DFT results

HSE06@PBE predicts that wurtzite ZnO [P6₃mc, hexagonal] (+4.5% shear strain between [11-20] and [0001]) has a theoretical band-gap energy of 2.62 eV. In the lab, unstrained ZnO (wurtzite, P63mc) shows a band gap of 3.37 eV.
DFT (PBEsol) predicts that hexagonal La₅Pb₃ [P6₃/mcm, hexagonal] (+2.4% biaxial strain in the (0001) plane) has a theoretical band-gap energy of 0.00 eV.